Simulation summary

* zinc telluride (F-43m): r2SCAN (remark: a coarse k-mesh leaves it low) relative permittivity (electronic part) 7.6; vs experiment: electronic permittivity = 7.28 (300 K)
* AlInAs2 (P-4m2): r2SCAN (remark: a coarse k-mesh leaves it low) relative permittivity (electronic part) 9.5
* HgCdTe2 (P-4m2): r2SCAN (remark: a coarse k-mesh leaves it low) relative permittivity (electronic part) 10.2